DFT results

Q: What does LDA give for gallium(II) bromide (C2/m) (P = 3 GPa)?
A: The theoretical direct band gap is 2.136 eV.

Q: What does HLE17 give for strontium peroxide (Pnma) ((010)-plane biaxial strain: +1.5%, cell clamped out of plane)?
A: The theoretical direct band gap is 4.066 eV.

Task: estimate the r2SCAN50 result for Be2SnGePAs3 (P1) (P = 0.5 GPa).
Answer: theoretical direct band gap 3.558 eV

Task: estimate the HSE06 result for MgPb3Se2Te2 (Cmm2).
Answer: theoretical direct band gap 1.093 eV and median photon energy hν for optical transitions 3.162 eV